At the HISS level, a vacant oxygen site near the boundary between the Al2O3 overlayer and indium-terminated InAs(001) (1.8 Å into the amorphous Al2O3 from interface 2, the lower cation-terminated (001) face of InAs against Al2O3, at a site bonded to 3 Al) (remark: one site in one model; one charge is only metastable; the defect moves or rebonds away from this site; not converged with the cell's size; a lower structure may be missing; the same calculation in HSE06 missed its lab check) shows an E(+2/0) − EV, with EV of InAs of 2.91 eV.